DFT results

## (012)-oriented twin boundary within monoclinic HfO$_{2}$
PBEsol results
remark: from thin grains and few k-points, so it can be tenths of an eV off; a lower structure may exist; may depend on the cell's size; the boundary is a wide layer
highest occupied level relative to the bulk valence band maximum: -0.12 eV
lowest empty level relative to the bulk conduction band minimum: 0.00 eV

## transformation of H$_{2}$O plus GeH$_{3}$(GeH$_{3}$) into H$_{2}$ plus GeH$_{2}$(OH)(GeH$_{3}$) under aqueous conditions, undissociated solutes at 1 mol L⁻¹ in pure water, no explicit solvent molecules
LC-ωPBE-D3(BJ)/SMD//B3LYP-D4 results
remark: checked against only a few measurements
Gibbs energy of reaction at 25 °C: 8.1 kJ/mol

## Si(100)-2×1 saturated with one OH and one H per dimer (OH groups aligned on one side of the row), band of the antisymmetric C-H stretch of CH3 bonded to N (the lower in wavenumber of 2 such; 4 modes per cell) at the reacting site after the step O-H* + Hf(NEtMe)4 → O-Hf(NEtMe)3* + HNEtMe, 1.2 nm² per periodic cell
r²SCAN+rVV10 results
remark: the product may have lower forms
harmonic wavenumber of the band's lowest mode: 2989 cm-1
harmonic wavenumber of the band's highest mode: 3002 cm-1

## hydroxylated α-Al$_{2}$O$_{3}$(0001) surface (15.3 bridging OH nm⁻²), reaction O-H* + SiH4 → O-SiH3* + H2 (first ligand exchange), in-plane supercell area 1.37 nm²
transition-state theory on ωB97M-V//r²SCAN+rVV10 results
remark: r2SCAN+rVV10 missed its lab check on barriers
log10 of the rate constant of crossing the barrier in s⁻¹ (from the adsorbed state, 300 °C): -3.2
log10 of the rate constant of crossing the barrier in s⁻¹ (from the adsorbed state, 400 °C): -1.0

## germanium-doped InP (F-43m) with a dopant concentration of 6.1×10²⁰ atoms/cm³ (3.12% of the phosphorus replaced), without spin-orbit coupling, r2SCAN+rVV10 cell size and shape kept as before doping, periodically spaced neutral dopants
TASK on r²SCAN geometries results
remark: not checked against measurements
Fermi level below the valence band edge (undoped host with as many holes in jellium): 0.182 eV

## Mn(CO)3 + CO dissociation channel of the isolated Mn(CO)4 molecule
PBE0-D3(BJ)//ωB97X-D3(BJ) results
remark: not checked against measurements; a ground state's spin is unsure
bond dissociation energy at 0 K: 1.28 eV

## silicon at a Σ5 coincidence-site-lattice symmetric tilt boundary in fcc Ir, (210) plane and [001] tilt axis, substituted for Ir, areal solute concentration 1.21 atoms/nm²
r2SCAN results
shortest Si-Ir distance: 2.33 Å
Bader charge of the Si solute: 1.39 e
expansion normal to the boundary, relative to the clean one: -0.05 Å

## a shorted capacitor of polar (Pca21) HfO2 (111) between N-ended MoN(0001) electrodes, 6 cation planes thick, NiAs-type MoN strained to fit the film, abrupt single-domain model, polarization counted from cubic fluorite, at the interface that the polarization points away from
r²SCAN+rVV10 results
remark: not checked against measurements; the electrode is strained by up to 5.9%; an electrode reconstructed
areal density of contacts from the film's Hf to the electrode's Mo: 6.7 per nm²
shortest length of contacts from the film's Hf to the electrode's Mo: 3.62 Å
mean length of contacts from the film's Hf to the electrode's Mo: 3.79 Å